CrCo2ZnC (P4/mmm) by r2SCAN → volume-normalised absorption cross-section of a small spherical particle in water over 400–700 nm 16 μm²/μm³, volume-normalised absorption cross-section of a small spherical particle in water over 700–1350 nm 4.1 μm²/μm³